DFT results

r²SCAN+SOC gives a (110) slab of Mo4NbW5 (P4/mmm, no. 123) (thickness t = 8.9 Å) (remark: doubtful: it includes the strain energy of another functional's geometry) a surface energy σ of 3.22 J m-2.
N12-SX gives a (110) slab of NiO4Ta (I4_1md, no. 109) (thickness t = 7.0 Å) (remark: doubtful: it includes the strain energy of another functional's geometry) a surface energy σ of 0.99 J m-2.
r²SCAN predicts that a (100) slab of As2BaNiV (I-4m2, no. 119) (thickness t = 7.9 Å) has a surface energy σ of 1.04 J m-2.
GGA-PBEsol predicts that a (11-20) slab of AlLaSi2 (P-3m1, no. 164) (thickness t = 10.4 Å) has a surface energy σ of 1.06 J m-2.
LDA gives the (110) surface of IrCuO4 (I41md) (4.4 Å film) (remark: doubtful: it includes the strain energy of another functional's geometry) a surface energy σ of 1.52 J m-2.
PET-OMat-S (machine-learned potential) predicts that a (100) slab of AsCuIn2Te2 (I-4m2, no. 119) (thickness t = 4.4 Å) has a surface energy σ of 0.30 J m-2.
HSE06 gives a (11-20) slab of CuInSc (P6_3/mmc, no. 194) (thickness t = 9.0 Å) (remark: doubtful: it includes the strain energy of another functional's geometry) a surface energy σ of 1.38 J m-2.
HSE06 predicts that a (101) slab of H2Ra2Te (I4/mmm, no. 139) (thickness t = 12.7 Å) has a surface energy σ of 0.44 J m-2.
vdW-DF predicts that a (10-10) slab of Ni2Si6Ti (P-3m1, no. 164) (thickness t = 12.8 Å) (remark: doubtful: it includes the strain energy of another functional's geometry) has a surface energy σ of 1.14 J m-2.
r²SCAN+D3(BJ) gives a (111) slab of In2Pd (Fm-3m, no. 225) (thickness t = 11.0 Å) a surface energy σ of 1.09 J m-2.
GGA-PBEsol predicts that a (100) slab of BaGe2MgPt (I-4m2, no. 119) (thickness t = 6.6 Å) has a surface energy σ of 0.93 J m-2.
LDA predicts that the (11-20) surface of HgIn4P4S (R3m) (6.2 Å film) (remark: doubtful: it includes the strain energy of another functional's geometry) has a surface energy σ of 0.79 J m-2.
MACE-MPA-0 (machine-learned potential) predicts that a (100) slab of Cr3O8Zn2 (C2/m, no. 12) (thickness t = 4.7 Å) has a surface energy σ of 0.61 J m-2.
GGA-PBEsol predicts that a (110) slab of GdHg (Pm-3m, no. 221) (thickness t = 15.7 Å) has a surface energy σ of 0.95 J m-2.
PET-OMat-S (machine-learned potential) predicts that a (010) slab of CaSr5 (Pmmn, no. 59) (thickness t = 6.2 Å) has a surface energy σ of 0.35 J m-2.
r²SCAN predicts that a (001) slab of Cu4Ni3 (C2/m, no. 12) (thickness t = 15.6 Å) has a surface energy σ of 2.09 J m-2.
HISS+SOC gives a (10-11) slab of CHf2N4 (P-3m1, no. 164) (thickness t = 8.5 Å) (remark: doubtful: it includes the strain energy of another functional's geometry) a surface energy σ of 1.02 J m-2.
HSE06 gives a (10-10) slab of Ga5RhZr3 (P-62m, no. 189) (thickness t = 17.2 Å) (remark: doubtful: it includes the strain energy of another functional's geometry) a surface energy σ of 1.55 J m-2.
GGA-PBEsol gives a (010) slab of CoSiZr (P2_1/m, no. 11) (thickness t = 5.7 Å) a surface energy σ of 2.65 J m-2.
BEEF-vdW predicts that a (110) slab of As4Sc5Se (I4/m, no. 87) (thickness t = 18.1 Å) (remark: doubtful: it includes the strain energy of another functional's geometry) has a surface energy σ of 1.11 J m-2.
PET-OMat-S (machine-learned potential) predicts that the (101) surface of Ta4FePt (P4/mcc) (7.9 Å film) has a surface energy σ of 2.41 J m-2.
HSEsol+SOC gives a (100) slab of AuCu2Mg (I4/mmm, no. 139) (thickness t = 7.7 Å) (remark: doubtful: it includes the strain energy of another functional's geometry) a surface energy σ of 1.33 J m-2.
HSE06 gives a (11-20) slab of InNi2PdSb (P3m1, no. 156) (thickness t = 8.4 Å) (remark: doubtful: it includes the strain energy of another functional's geometry) a surface energy σ of 1.11 J m-2.
PET-OMat-S (machine-learned potential) gives the (100) surface of CaCo2Si2N (I4/mmm) (5.5 Å film) a surface energy σ of 1.82 J m-2.
SevenNet-0 (machine-learned potential) gives the (100) surface of HfNbAu (P4/nmm) (3.4 Å film) a surface energy σ of 1.81 J m-2.
r²SCAN+SOC predicts that a (101) slab of Ga4PdSc5 (P4/mmm, no. 123) (thickness t = 13.0 Å) (remark: doubtful: it includes the strain energy of another functional's geometry) has a surface energy σ of 1.56 J m-2.
HISS+SOC predicts that a (11-20) slab of AgMgPdSr (R3m, no. 160) (thickness t = 4.6 Å) (remark: doubtful: it includes the strain energy of another functional's geometry) has a surface energy σ of 0.73 J m-2.
r²SCAN predicts that a (101) slab of GaRuSr (P4/nmm, no. 129) (thickness t = 15.1 Å) has a surface energy σ of 1.07 J m-2.
r²SCAN+D3(BJ) gives the (11-20) surface of AlB2 (P6/mmm) (7.5 Å film) (remark: doubtful: it includes the strain energy of another functional's geometry) a surface energy σ of 2.48 J m-2.
GGA-PBEsol gives the (100) surface of HfNi2Cu (I4/mmm) (3.8 Å film) a surface energy σ of 2.31 J m-2.
GGA-PBEsol predicts that a (100) slab of AuV5 (Cmmm, no. 65) (thickness t = 8.7 Å) has a surface energy σ of 2.58 J m-2.
HSE06 predicts that a (001) slab of Ca3Ga4Si2 (C2/m, no. 12) (thickness t = 16.5 Å) (remark: doubtful: it includes the strain energy of another functional's geometry) has a surface energy σ of 0.74 J m-2.